Simulation summary

Cs₂Cd₃Br₈ (C2/m) by r2SCAN+rVV10 shifted to the HSE06 gap -> onset of direct absorption at 1 per μm 4.38 eV, calculated onset above band gap 0.24 eV, onset of direct absorption at 10 per μm 5.24 eV, direct absorption at 589 nm 0.00 per μm, efficiency of an ideal solar cell 0.5 μm thick by direct absorption 0.0 %
Rb₃In(IO₃)₆ (P-1) by r2SCAN shifted to the HSE06 gap -> onset of direct absorption at 1 per μm 4.42 eV, calculated onset above band gap 0.21 eV, onset of direct absorption at 10 per μm 4.90 eV, direct absorption at 589 nm 0.00 per μm, efficiency of an ideal solar cell 0.5 μm thick by direct absorption 0.0 %
GaSiO3 (P-31m) by r2SCAN shifted to the HSE06 gap -> onset of direct absorption at 1 per μm 5.48 eV, calculated onset above band gap 0.03 eV, onset of direct absorption at 10 per μm 6.38 eV, direct absorption at 589 nm 0.00 per μm, efficiency of an ideal solar cell 0.5 μm thick by direct absorption 0.0 %
C12H12N2O4 (P-1) by r2SCAN+rVV10 shifted to the HSE06 gap -> onset of direct absorption at 1 per μm 4.39 eV, calculated onset above band gap 0.19 eV, onset of direct absorption at 10 per μm 4.61 eV, direct absorption at 589 nm 0.00 per μm, efficiency of an ideal solar cell 0.5 μm thick by direct absorption 0.0 %
Rb2PbCoF6 (C2/m) by r2SCAN+U shifted to the HSE06 gap -> onset of direct absorption at 1 per μm 5.67 eV, calculated onset above band gap 0.63 eV, onset of direct absorption at 10 per μm 6.13 eV, direct absorption at 589 nm 0.00 per μm, efficiency of an ideal solar cell 0.5 μm thick by direct absorption 0.0 %
CsUNbO₆ (P2₁/c) by r2SCAN shifted to the HSE06 gap -> onset of direct absorption at 1 per μm 4.30 eV, calculated onset above band gap 0.02 eV, onset of direct absorption at 10 per μm 4.64 eV, direct absorption at 589 nm 0.00 per μm, efficiency of an ideal solar cell 0.5 μm thick by direct absorption 0.0 %
MgMn3(P2O7)2 (P21/c) by r2SCAN+U shifted to the HSE06 gap -> onset of direct absorption at 1 per μm 5.66 eV, calculated onset above band gap 0.68 eV, onset of direct absorption at 10 per μm 7.55 eV, direct absorption at 589 nm 0.00 per μm, efficiency of an ideal solar cell 0.5 μm thick by direct absorption 0.0 %
SrPtF₆ (R-3) by r2SCAN shifted to the HSE06 gap -> onset of direct absorption at 1 per μm 5.07 eV, calculated onset above band gap 0.11 eV, onset of direct absorption at 10 per μm 7.43 eV, direct absorption at 589 nm 0.00 per μm, efficiency of an ideal solar cell 0.5 μm thick by direct absorption 0.0 %
C₈H₁₅N₅O₈ (P-1) by r2SCAN+rVV10 shifted to the HSE06 gap -> onset of direct absorption at 1 per μm 5.28 eV, calculated onset above band gap 0.49 eV, onset of direct absorption at 10 per μm 5.56 eV, direct absorption at 589 nm 0.00 per μm, efficiency of an ideal solar cell 0.5 μm thick by direct absorption 0.0 %
ordered KSr₀.₅Ca₀.₅F₃ (P2₁/c) by r2SCAN shifted to the HSE06 gap -> onset of direct absorption at 1 per μm 8.75 eV, calculated onset above band gap 0.04 eV, onset of direct absorption at 10 per μm 9.41 eV, direct absorption at 589 nm 0.00 per μm, efficiency of an ideal solar cell 0.5 μm thick by direct absorption 0.0 %
Rb₂LaYS₄ (P2/m) by r2SCAN+rVV10 shifted to the HSE06 gap -> onset of direct absorption at 1 per μm 3.60 eV, calculated onset above band gap 0.29 eV, onset of direct absorption at 10 per μm 3.86 eV, direct absorption at 589 nm 0.00 per μm, efficiency of an ideal solar cell 0.5 μm thick by direct absorption 0.9 %
NiMoO4·H2O (C2/c) by r2SCAN+U shifted to the HSE06 gap -> onset of direct absorption at 1 per μm 4.43 eV, calculated onset above band gap 0.08 eV, onset of direct absorption at 10 per μm 4.92 eV, direct absorption at 589 nm 0.00 per μm, efficiency of an ideal solar cell 0.5 μm thick by direct absorption 0.0 %
KBe₂H₅ (C2) by r2SCAN shifted to the HSE06 gap -> onset of direct absorption at 1 per μm 6.63 eV, calculated onset above band gap 0.81 eV, onset of direct absorption at 10 per μm 7.02 eV, direct absorption at 589 nm 0.00 per μm, efficiency of an ideal solar cell 0.5 μm thick by direct absorption 0.0 %
NaCuMgF₆ (P312) by r2SCAN shifted to the HSE06 gap -> onset of direct absorption at 1 per μm 4.29 eV, calculated onset above band gap 0.02 eV, onset of direct absorption at 10 per μm 4.74 eV, direct absorption at 589 nm 0.00 per μm, efficiency of an ideal solar cell 0.5 μm thick by direct absorption 0.0 %
Cs3Tb2TmS6 (C2/m) by r2SCAN+rVV10 shifted to the HSE06 gap (remark: 4f levels left out) -> onset of direct absorption at 1 per μm 3.59 eV, calculated onset above band gap 0.60 eV, onset of direct absorption at 10 per μm 3.74 eV, direct absorption at 589 nm 0.00 per μm, efficiency of an ideal solar cell 0.5 μm thick by direct absorption 0.8 %
BiCmO2Cl2 (P4mm) by r2SCAN shifted to the HSE06 gap -> onset of direct absorption at 1 per μm 4.01 eV, calculated onset above band gap 0.38 eV, onset of direct absorption at 10 per μm 5.06 eV, direct absorption at 589 nm 0.00 per μm, efficiency of an ideal solar cell 0.5 μm thick by direct absorption 0.0 %
Sr₃MoO₆ (C2/m) by r2SCAN shifted to the HSE06 gap -> onset of direct absorption at 1 per μm 3.99 eV, calculated onset above band gap 0.40 eV, onset of direct absorption at 10 per μm 4.18 eV, direct absorption at 589 nm 0.00 per μm, efficiency of an ideal solar cell 0.5 μm thick by direct absorption 0.0 %
Al₂P₄S₁₃ (P-1) by r2SCAN+rVV10 shifted to the HSE06 gap -> onset of direct absorption at 1 per μm 3.48 eV, calculated onset above band gap 0.08 eV, onset of direct absorption at 10 per μm 3.87 eV, direct absorption at 589 nm 0.00 per μm, efficiency of an ideal solar cell 0.5 μm thick by direct absorption 1.3 %
SrZn₂Ti₂O₇ (Imm2) by r2SCAN shifted to the HSE06 gap -> onset of direct absorption at 1 per μm 4.84 eV, calculated onset above band gap 0.67 eV, onset of direct absorption at 10 per μm 4.89 eV, direct absorption at 589 nm 0.00 per μm, efficiency of an ideal solar cell 0.5 μm thick by direct absorption 0.0 %
C6H8N2O6 (P-1) by r2SCAN+rVV10 shifted to the HSE06 gap -> onset of direct absorption at 1 per μm 4.42 eV, calculated onset above band gap 0.19 eV, onset of direct absorption at 10 per μm 5.05 eV, direct absorption at 589 nm 0.00 per μm, efficiency of an ideal solar cell 0.5 μm thick by direct absorption 0.0 %
V₂(OH)₂BrCl (P3m1) by r2SCAN+U+rVV10 shifted to the HSE06 gap -> onset of direct absorption at 1 per μm 4.07 eV, calculated onset above band gap 0.31 eV, onset of direct absorption at 10 per μm 5.44 eV, direct absorption at 589 nm 0.00 per μm, efficiency of an ideal solar cell 0.5 μm thick by direct absorption 0.0 %
talc-1A (Mg₃Si₄O₁₀(OH)₂) by r2SCAN+rVV10 shifted to the HSE06 gap -> onset of direct absorption at 1 per μm 7.34 eV, calculated onset above band gap 0.04 eV, onset of direct absorption at 10 per μm 8.88 eV, direct absorption at 589 nm 0.00 per μm, efficiency of an ideal solar cell 0.5 μm thick by direct absorption 0.0 %
SmYNBr₃ (C2/m) by r2SCAN+rVV10 shifted to the HSE06 gap (remark: 4f levels left out) -> onset of direct absorption at 1 per μm 3.37 eV, calculated onset above band gap 0.59 eV, onset of direct absorption at 10 per μm 4.83 eV, direct absorption at 589 nm 0.00 per μm, efficiency of an ideal solar cell 0.5 μm thick by direct absorption 1.3 %
Ra₂SrF₆ (Immm) by r2SCAN shifted to the HSE06 gap -> onset of direct absorption at 1 per μm 8.24 eV, calculated onset above band gap 0.26 eV, onset of direct absorption at 10 per μm 8.91 eV, direct absorption at 589 nm 0.00 per μm, efficiency of an ideal solar cell 0.5 μm thick by direct absorption 0.0 %